First-principles data

When a Zn atom (bonded to 4 O; 2.52 Å from the defect) at interstitial H (charge -1; as a hydroxyl; nearest metals Ga at 2.5 Å, Zn at 2.5 Å, In at 2.7 Å, Zn at 3.0 Å and In at 3.1 Å) in low-density amorphous InGaZnO4 (5.24 g/cm³) is calculated with LAK on r2SCAN geometries (remark: such values missed their lab check; a learned potential made the glass; it may ionize in a larger cell; metals trap two of the electrons, and in HSE06 such forms are almost never as stable as charge +1; includes a lasting rearrangement of the glass), the zinc-67 quadrupolar coupling C_Q is 26.9 MHz.
When a Zn atom (bonded to 4 O; 3.95 Å from the defect) at interstitial H (charge +1; as a hydroxyl; nearest metals Zn at 2.6 Å, In at 2.6 Å, In at 2.8 Å, Zn at 2.8 Å and Ga at 3.0 Å) in amorphous indium gallium zinc oxide with an atomic ratio of In:Ga:Zn = 1:1:2 is calculated with LAK on r2SCAN geometries (remark: such values missed their lab check; a learned potential made the glass), the zinc-67 quadrupolar coupling C_Q is -9.1 MHz.
We ran HSE06 on r2SCAN geometries on a Zn atom (bonded to 6 O; 2.58 Å from the defect) at interstitial H (charge +1; as a hydroxyl; nearest metals In at 2.6 Å, Zn at 2.6 Å, In at 2.6 Å, In at 2.6 Å and In at 2.7 Å) in amorphous indium gallium zinc oxide with an atomic ratio of In:Ga:Zn = 5:1:3 (remark: such values missed their lab check; a learned potential made the glass) and found that its zinc-67 quadrupolar coupling C_Q is 10.2 MHz.
We ran HSE06 on r2SCAN geometries on a Zn atom (bonded to 4 O at 1.90 to 2.07 Å) in amorphous indium gallium zinc oxide with an atomic ratio of In:Ga:Zn = 1:3:6 (undefected host, quenched structure no. 4) (remark: such values missed their lab check; a learned potential made the glass; the sign means little, as η is near 1) and found that its zinc-67 quadrupolar coupling C_Q is 21.6 MHz.
When a Zn atom (bonded to 4 O; 3.97 Å from the defect) at an O vacancy holding two H (charge +2; as one H on metal and a hydroxyl; the missing O was bonded to 3 In and 1 Zn; nearest metals Zn at 1.9 Å, In at 2.2 Å, In at 2.2 Å, In at 2.7 Å and Zn at 3.3 Å) in amorphous InZnO_x (In/Zn = 1/1) is calculated with LAK on r2SCAN geometries (remark: such values missed their lab check; a learned potential made the glass; the structure isn't a minimum in HSE06), the zinc-67 quadrupolar coupling C_Q is -13.0 MHz.
We ran HSE06 on r2SCAN geometries on a Zn atom (bonded to 4 O; 3.88 Å from the defect) at an O vacancy (charge +2; the missing O was bonded to 3 In and 1 Zn; nearest metals In at 2.0 Å, In at 2.2 Å, In at 2.6 Å, Zn at 2.8 Å and Zn at 2.9 Å) in amorphous In-Zn oxide (In:Zn = 1:3) (remark: such values missed their lab check; a learned potential made the glass; includes a lasting rearrangement of the glass; the sign means little, as η is near 1) and found that its zinc-67 quadrupolar coupling C_Q is 11.1 MHz.
We ran HSE06 on r2SCAN geometries on a Zn atom (bonded to 4 O and 1 H; to 4 O without the defect; 1.98 Å from the defect) at interstitial H (charge -1; as H on metal; nearest metals Zn at 1.6 Å, Zn at 2.0 Å, Zn at 2.5 Å, Zn at 2.7 Å and Zn at 3.1 Å) in amorphous indium gallium zinc oxide with an atomic ratio of In:Ga:Zn = 1:1:4 (remark: such values missed their lab check; a learned potential made the glass; usually not the lowest form at this charge) and found that its zinc-67 quadrupolar coupling C_Q is -14.3 MHz.
When a Zn atom (bonded to 4 O at 1.88 to 1.97 Å) in amorphous indium gallium zinc oxide with an atomic ratio of In:Ga:Zn = 2:1:2 (undefected host, quenched structure no. 2) is calculated with r²SCAN (remark: such values missed their lab check; a learned potential made the glass), the zinc-67 quadrupolar coupling C_Q is -15.8 MHz and the EFG tensor asymmetry is 0.81.
When a Zn atom (bonded to 5 O at 2.01 to 2.16 Å) in amorphous In-Ga-Zn oxide (In:Ga:Zn = 3:2:1) (defect-free, quenched sample 1) is calculated with HSE06 on r2SCAN geometries (remark: such values missed their lab check; a learned potential made the glass), the zinc-67 quadrupolar coupling C_Q is -12.4 MHz.
When a Zn atom (bonded to 4 O; 3.32 Å from the defect) at interstitial H (charge -1; as H on metal; nearest metals Zn at 1.6 Å, Zn at 1.7 Å, In at 3.0 Å, Zn at 3.3 Å and In at 3.4 Å) in amorphous InZnO_x (In/Zn = 2/1) is calculated with HSE06 on r2SCAN geometries (remark: such values missed their lab check; a learned potential made the glass; usually not the lowest form at this charge), the zinc-67 quadrupolar coupling C_Q is -21.6 MHz.
We ran HSE06 on r2SCAN geometries on a Zn atom (bonded to 4 O at 1.94 to 2.11 Å) in amorphous In-Ga-Zn oxide (In:Ga:Zn = 2:1:1) (defect-free, quenched sample 1) (remark: such values missed their lab check; a learned potential made the glass) and found that its zinc-67 quadrupolar coupling C_Q is 31.5 MHz.